Within a mean-field microkinetic model on rev-vdW-DF2 (worse than guessing on published processes), thermal ALD of Ru on Ru(10-11) from Ru(chd)(CO)3, then H2 (doses: 10 Pa for 2 s then 100 Pa for 10 s, with 5 s purges, chd: 1,3-cyclohexadiene) (remark: this model missed its lab check; the precursor already loosens a ligand as it lands; the model has no sink for the precursor's carbon, so any that stays limits growth; by-products leave only because the model's crowding weakens their binding; unlimited, CVD-like growth from an endless supply of gas, with solid C favoured) is found to have a net number of Ru atoms deposited per unit area per cycle at 100 °C of 2.2 atoms/nm², a net number of Ru atoms deposited per unit area per cycle at 200 °C of 1700 atoms/nm², a net number of Ru atoms deposited per unit area per cycle at 300 °C of 79000 atoms/nm² and a net number of Ru atoms deposited per unit area per cycle at 400 °C of 4200 atoms/nm².

Within a mean-field microkinetic model on rev-vdW-DF2 (worse than guessing on published processes), thermal ALD of RuAl on Al-terminated RuAl(100) using Ru3(CO)12 and then Al(CH3)3 (doses: 10 Pa for 2 s then 100 Pa for 10 s, with 5 s purges) (remark: this model missed its lab check; growth from the precursor alone may be false; the model has no sink for the precursor's carbon, so any that stays limits growth; the cycles deposit an excess of the co-reactant's metal, with solid C favoured; the co-reactant alone keeps depositing its own metal) is found to have a net number of Ru atoms deposited per unit area per cycle at 400 °C of 0.13 atoms/nm².